Compound	Symmetry	System	Method	Remark	Result
Nb₅In	P4/mmm, tetragonal	(1 1 0) slab, thickness t = 4.8 Å	r²SCAN+rVV10	-	density of states within about 0.2 eV of the Fermi level 1.347 states/eV per atom
Hf₂TiGe₂	P4/mbm, tetragonal	-	r2SCAN	-	density of states within about 0.2 eV of the Fermi level 0.703 states/eV per atom
VFePt₂	Pmmn, orthorhombic	-	r2SCAN	doubtful	density of states within about 0.2 eV of the Fermi level 0.487 states/eV per atom; spin polarisation near the Fermi level -12.44 %; largest spin moment on one atom 2.995 μB
V3Mo2Ru	Cmmm	(010) surface, 19.2 Å film	r2SCAN	-	density of states within about 0.2 eV of the Fermi level 0.663 states/eV per atom
Lu2Cu2In	P4/mbm	-	AM05	-	density of states within about 0.2 eV of the Fermi level 0.717 states/eV per atom
Sr2Cu	I4/mmm	-	HSE06	-	density of states within about 0.2 eV of the Fermi level 0.887 states/eV per atom; mean Fermi velocity 4.413 10⁵ m/s
Sr₂PtZn	P2₁/m, monoclinic	(0 1 0) slab, thickness t = 8.8 Å	PBEsol	-	density of states within about 0.2 eV of the Fermi level 0.454 states/eV per atom
Ca₇Pd₂Au₂	Imm2, orthorhombic	(0 1 0) slab, thickness t = 7.6 Å	GAM	-	density of states within about 0.2 eV of the Fermi level 0.775 states/eV per atom
Ta₃Al	Cmcm, orthorhombic	(0 1 0) slab, thickness t = 9.5 Å	HSE06	-	density of states within about 0.2 eV of the Fermi level 0.615 states/eV per atom
BaSn₃	P6₃/mmc, hexagonal	(0001) slab, thickness t = 10.8 Å	PBEsol	doubtful	density of states within about 0.2 eV of the Fermi level 0.299 states/eV per atom
SrAgIn₂	R-3m, rhombohedral	(11-20) slab, thickness t = 7.0 Å	PBEsol	-	density of states within about 0.2 eV of the Fermi level 0.649 states/eV per atom
Ta₂NbAsP₂	Amm2, orthorhombic	-	vdW-DF	-	density of states within about 0.2 eV of the Fermi level 0.183 states/eV per atom